Calculated properties

Within ωB97M-V//r2SCAN+rVV10, Sn(NMe2)4 adsorbed on aminated monoclinic HfO2(001), with 3.8 bridging NH2 and 3.8 bridging OH per nm² (non-dissociative adsorption, θ = 0.95 nm⁻²) (remark: not checked against measurements; the surface is metastable, as it has a lower form; at best metastable, as a reacted form is lower in r2SCAN+rVV10) is found to have an adsorption energy (negative if bound) of -1.40 eV.

an isolated GaN(0001) slab of 7 cation planes built from the P6_3mc wurtzite phase (p(2×2), +P face capped with 3 OH⁻ and −P face with 3 H⁺, 1 Al on Ga sites per 35 Å², dopants in the top cation layer of the −P face) was studied in r2SCAN on r2SCAN+rVV10 geometries (remark: not checked against measurements), where its solution energy (taking up wurtzite AlN and giving off wurtzite GaN) equals 0.020 eV per Al.

Within HSE06 ΔSCF on r2SCAN geometries, an O atom (of a hydroxyl; neighbours In at 2.20 Å (which has 5 O), In at 2.21 Å (6 O), Zn at 2.38 Å (5 O); H at 0.965 Å; 0.97 Å from the defect) at interstitial H (charge -1; as a hydroxyl; nearest metals Zn at 2.6 Å, Zn at 2.6 Å, In at 2.6 Å, In at 2.6 Å and Ga at 2.7 Å) in a-In–Ga–Zn–O with cation ratio In:Ga:Zn = 5:1:3 (remark: a learned potential made the glass; metals trap two of the electrons, and in HSE06 such forms are almost never as stable as charge +1; includes a lasting rearrangement of the glass; without the cell's charged background, about 0.2 eV higher per unit of positive charge) is found to have a core-level O 1s binding-energy shift (relative to its element's mean in the defect-free film) of 1.24 eV.

Within r2SCAN meta-GGA, an In atom (bonded to 5 O; 3.99 Å from the defect) at an O vacancy holding one H (charge +1; as H on metal; the missing O was bonded to 3 Ga; nearest metals Ga at 1.6 Å, Ga at 2.8 Å, Ga at 2.9 Å, In at 3.1 Å and Ga at 3.5 Å) in indium gallium oxide (amorphous, 1 In per 2 Ga) (remark: not checked against measurements; a learned potential made the glass; without the cell's charged background, about 0.2 eV higher per unit of positive charge; with the core hole its sign may differ) is found to have an initial-state In 1s binding-energy shift (relative to its element's mean in the defect-free film) of 0.25 eV and an initial-state In 1s binding-energy shift (relative to the same atom without the defect) of 0.03 eV.

the reaction Al(CH3)ClI* → AlClI* + CH3* on Al-terminated D023-ZrAl3(110) was studied in optB88-vdW//rev-vdW-DF2 (remark: this method puts whole depositions too far uphill), where its reaction energy (each species adsorbed separately) equals 0.22 eV.

Within HSE06 hybrid DFT, an O atom (bonded to 3 Si at 1.79 to 1.85 Å; 4.3 Å from the defect's centre; 4.5 Å into the amorphous SiO2 from the interface) at an O vacancy (charge +2; 5.5 Å into the amorphous SiO2 from the interface) in a stack of SiO₂/GaN(11̄00) stack (remark: one small model of the interface) is found to have an intrinsic-atomic-orbital (IAO) charge of O (ground state) of -0.85 e.

Within LAK on r2SCAN geometries, an O atom (bonded to 1 Ga and 2 Zn; 3.10 Å from the defect) at an O vacancy (charge 0; the missing O was bonded to 1 Ga and 3 Zn; nearest metals Zn at 1.4 Å, Ga at 1.7 Å, Zn at 1.9 Å, Zn at 2.4 Å and Zn at 3.4 Å) in gallium zinc oxide (amorphous, 1 Ga per 2 Zn) (remark: such values missed their lab check; a learned potential made the glass) is found to have a quadrupole coupling C_Q of ¹⁷O of 4.34 MHz.

A Zr–C defect pair (Zr_Si–C_O) in alpha-quartz SiO₂ (charge +1, spin 1/2, about C1 symmetry, nucleus: Zr with 5 O at 1.89 to 2.58 Å and 1 C at 2.13 Å, part of the defect, 2.13 Å from the atom with the most spin) was studied in HSE06 hybrid DFT (remark: a lower, rearranged state exists; the isotropic part lacks core polarization), where its axial ⁹¹Zr hyperfine coupling b (A∥ = a + 2b) equals -5.11 MHz.

A Si dangling bond (backed by three Si, a model of the Pb1 centre) near the interface of (001) silicon with a SiO₂ overlayer (0.6 Å into the Si from interface 2, total charge 0, reaction: Si-H + H2S → Si-SH + H2) was studied in HISS (remark: one path at one site in one model; not checked against measurements), where its energy of the transition state relative to the neutral passivated site alone and H2S in the gas equals 2.81 eV and its energy of the final state relative to the neutral passivated site alone and H2S in the gas equals 0.70 eV.

Within LC-ωPBE-D3(BJ)/SMD//B3LYP-D4, the aqueous cleavage of the Si-O bond of Si(OH)2-O in the ring Si(OH)2O(SiH2O)2 (a cluster model of strained SiO2) by two HF (with 3 extra water molecules treated explicitly, 1 mol L⁻¹ preassembled etchant, via an associative pathway) (remark: this method missed its lab check) is found to have a Gibbs energy barrier at 25 °C (largest rise from the reactants or any minimum reached first) of 55.0 kJ/mol and a log10 of the Eyring rate per bond in s⁻¹ (25 °C, 1 mol/L of preassociated etchant) of 3.2.

Within r2SCAN+rVV10, a surface N atom (bonded to 3 Al, and to Ru of the adsorbate; level with the adsorbate-free surface's top heavy atom; one of 2 alike) beside adsorbed RuCp2 (with a ligand detached from its metal) on clean AlN(101̄0) (adsorbed at a surface density of 1.08 × 10¹⁴ per cm²) (remark: partly dissociated, with a bond stretched by over 18%) is found to have a shortest bond length N-Al of 1.81 Å, a longest bond length N-Al of 1.88 Å and a bond length N-Ru (to the adsorbate) of 2.30 Å.

Within HSE06 on r2SCAN geometries, the recoil ejection of H from the surface of HBr-modified Si(100) (6.8 HBr nm⁻² added to the bare p(2×2) buckled-dimer surface) (H atom 1.61 Å below the topmost atom, with 1 H-Si bond to the surface, recoil along the outward surface normal, 1.18 nm² cell, 0 K) (remark: the same calculation in r2SCAN missed its lab check on differences between elements' cohesive energies) is found to have a frozen-atom removal energy (to take neutral H far away with every atom frozen) of 3.61 eV.

The reaction Ge2H6(g) + Cl* → GeH3* + GeH3Cl(g) (exchange with a surface group; the two bonds swap partners) at a surface Ge atom on chlorine-passivated germanium (110) surface (1.36 nm² supercell) was studied in r2SCAN+rVV10 (remark: includes the strain of a crowded layer; other bonds change too; the saddle covers only a later part of the step), where its zero-point correction to the activation barrier (from the adsorbed state) equals 0.03 eV and its zero-point correction to the transition-state energy (relative to the separated reactants) equals 0.04 eV.

Within harmonic transition-state theory on rev-vdW-DF2, the reaction Ir(CH2CHCH2)3* → Ir(CH2CHCH2)2(CH2CCH2)* + H* on Ir(111) precovered with 3.1 CH2CHCH2 per nm² (1.61 nm² cell) (remark: this method missed its lab check on clean surfaces' barriers; any barrier to entering the layer is left out; may be too fast, as any rise to the separated fragments isn't counted) is found to have a log10 of the reaction probability per collision from the gas (300 °C, if the layer doesn't block it) of -2.1.

A vacancy on the Se sublattice (V_Se) in sphalerite ZnSe (N↑ − N↓ equivalent to 0 μB at q = +2 and 1 μB at q = +1) was studied in HISS (remark: one charge is never the lowest (negative U); this method missed its lab check), where its transition level above valence band (+2/+1) equals 2.22 eV and its transition level below conduction band (+2/+1) equals 0.64 eV.

Br interstitial migration in Mo1 N1 (Pnma) (at the energy minimum Br displaces one N atom and sits on its lattice site) was studied in r2SCAN meta-GGA (remark: not checked against measurements; the small cell strains the interstitial, raising its energy; the small cell strains the saddle, raising its energy; the barrier along one axis is at rougher settings; one hop wasn't confirmed by a DFT saddle, so a barrier may be higher; a lower path may have been missed), where its migration barrier for diffusion along [010] (without zero-point energy) equals 4.83 eV and its migration barrier for diffusion along [010] (with zero-point energy) equals 4.81 eV.

Within r2SCAN+rVV10, H-covered ZrN(100) at a coverage of 28.6 H atoms/nm², starting from the clean surface (0.84 nm² supercell) (remark: a rebuilt layer, which a real surface needn't reach; from a provisional projection) is found to have a mean ICOHP of the intact back bonds to N before the modification (surface Zr bonded to 1 H of the added atoms) of -3.20 eV and a mean ICOHP of the intact back bonds to N after the modification (surface Zr bonded to 1 H of the added atoms) of -3.52 eV.

Re at the Ta position (Re_Ta) in C1 Ta1 (Fm3̄m) was studied in RPBE on r2SCAN geometries (remark: not checked against measurements), where its solution energy (against bulk Re and bulk Ta) equals 2.82 eV.

Within r2SCAN+rVV10, the reaction Zr-O + NH3 → Zr-NH2 + H-O of one molecule with one Zr-O bond in amorphous ZrSiO4 (at one 1.99 Å bond picked as typical, with the attacked Zr bonded to 6 O, and the leaving O to 3 Zr at angles of 107° and 119° to the bond, in the product) (remark: a learned potential made the glass; other bonds change too; the attacked bond doesn't fully break) is found to have a Bader charge of the attacked Zr of 2.66 e, a Bader charge of the leaving O of -1.36 e, a Bader charge of the molecule's N of -1.41 e and a Bader charge of the transferred H of 0.64 e.

Within r2SCAN meta-GGA, a Zn atom (bonded to 4 O; 2.51 Å from the defect) at interstitial H (charge -1; as a hydroxyl; nearest metals Zn at 2.3 Å, In at 2.5 Å, Zn at 2.5 Å, In at 2.7 Å and In at 3.0 Å) in a-In–Ga–Zn–O with cation ratio In:Ga:Zn = 3:1:1 (remark: such values missed their lab check; a learned potential made the glass; metals trap two of the electrons, and in HSE06 such forms are almost never as stable as charge +1) is found to have a quadrupole coupling C_Q of ⁶⁷Zn of -29.7 MHz and a field-gradient asymmetry η of 0.64.

Within HSE06 ΔSCF on r2SCAN+rVV10 geometries, a surface O atom (bonded to H and 2 La; donating an H bond to O; 0.1 Å above the adsorbate-free surface's top heavy atom) beside the adsorbed product of the step O-Zr(NEtMe)3* + H2O → O-Zr(NEtMe)2(OH)* + HNEtMe (earlier: Zr(NEtMe)4 binds at O-H and loses NEtMe as HNEtMe) on hydroxylated hexagonal La2O3(0001), with 10.0 OH per nm² (coverage 0.83 per nm²) (remark: its lab check passed, but had no case like this; one of several forms of this termination; the surface is metastable, as it has a lower form; the substrate's O line converged slowly; the product may have lower forms; a little less sure, as it converged slowly) is found to have a core-level O 1s binding-energy shift (relative to the substrate's own line) of 1.43 eV.

Cl on O's site next to interstitial F in monoclinic ZrO2 (P21/c) (charge -1, spin 1/2, on the O site with 3 Zr at a mean 2.09 Å, about C1 symmetry, nucleus: Cl with 4 Zr at 2.48 to 2.85 Å, 5 O at 2.54 to 2.82 Å and 1 F at 2.55 Å, part of the defect, 2.48 Å from the atom with the most spin) was studied in PBEsol on HSE06 geometries, where its net spin on the atom (in its Voronoi cell) equals 0.014 electrons.

cleavage of the aluminum-nitrogen (Al-N) bond of the AlN model cluster AlF₂(H₂O)-NHAl(OH)₂(H₂O) by H₂O₂ in water, the O-O bond of H₂O₂ remaining whole (3 additional explicit H₂O, etchant at 1 mol L⁻¹, path starting with binding of the new group at the metal center) was studied in LC-ωPBE-D3(BJ)/SMD//B3LYP-D4 (remark: this method missed its lab check; the metal has fewer neighbors than in many solids, so may react far more easily than its film; the metal may hold too few waters; ωB97M-V's barriers on metals are below measured ones; forms with a further bridge, which can be much lower, were left out), where its Gibbs energy barrier at 25 °C (largest rise from the reactants or any minimum reached first) equals 64.6 kJ/mol and its log10 of the Eyring rate per bond in s⁻¹ (25 °C, 1 mol/L of etchant) equals 1.5.

the gas-phase dissociation MgH(NiPr2) → MgH + NiPr2 was studied in CCSD(T)//ωB97X-D3(BJ) (remark: not checked against measurements), where its bond dissociation energy at 0 K equals 3.22 eV.